Computed values

orthorhombic Cs2PbTe2 (space group Ibam), biaxially strained by -2.4% in the (001) plane
functional: SCAN+rVV10
theoretical energy gap: 1.8 eV

tetragonal BaBrLuTe2 (space group P4/mmm)
functional: WC
average electron effective mass: 0.20 m_0

InAlO3 (space group R3c)
functional: MACE-MPA-0 (machine-learned potential)
formation energy per atom: -2.4 eV per atom

ZnNi5 (space group Cmmm)
functional: PBEsol
bulk modulus K: 210 GPa

cubic GeHgSr2 (space group Pm-3m)
functional: PET-OMAD-S (machine-learned potential)
arithmetic mean of the Voigt and Reuss shear moduli: 21.30 GPa
VRH-averaged elastic modulus E: 52.91 GPa
Γ-point frequency of the computational cell's topmost phonon branch: 140.5 cm⁻¹
E − E(Fm-3m ordering): 47.34 meV/atom
Hill-averaged Poisson ratio: 0.242
polycrystalline longitudinal sound velocity: 3.101 km s⁻¹

monoclinic MoNb2Se8 (space group C2/m)
functional: r2SCAN
formation energy per atom: -0.3 eV per atom

monoclinic CaGe2O8Pb3 (space group C2), +0.5% strain applied along the [010] axis
functional: r2SCAN
remark: doubtful
harmonic average of the effective mass of holes over crystal directions: 1.853 m_0

orthorhombic Al6CuMo2Ni (space group Amm2)
functional: HSE06
theoretical energy gap: 0.0 eV

orthorhombic Se2Si, biaxially strained by -3% in the (001) plane
functional: r²SCAN+D3(BJ)
lowest Γ-point phonon frequency excluding acoustic modes (imaginary reported as negative): 64.01 cm⁻¹

monoclinic Bi2GaMgMn4Pd8 (space group C2/m)
functional: PBEsol+DMFT
maximum dynamically screened moment of a d shell in the paramagnetic state: 3.954 μB
largest instantaneous d-electron local moment: 4.032 μB

Ni3AgSn3 (space group Cm)
functional: r2SCAN
D_calc: 8.847 g/cm^3
mean nearest-neighbour distance: 2.562 Å
cell parameter a: 12.13 Å
b: 4.109 Å
lattice constant c: 5.063 Å
∠(a, c) of the conventional cell: 107.8 °

tetragonal AuV (space group P4/mmm), +1.5% strain applied along the [001] axis
functional: r2SCAN
D_calc: 13.52 g/cm^3
maximum first-shell bond length around gold: 2.827 Å
mean transverse strain ε_trans: -0.689 %